First-principles data

KYCrO3 in Imm2 / PBEsol (remark: not the ground state; doubtful) / highest spin moment of any atom 2.224 Bohr magnetons
MnNiP₂S₆ in #5, -1.2% isotropic strain within the (001) plane / vdW-DF-C09 / highest spin moment of any atom 4.184 Bohr magnetons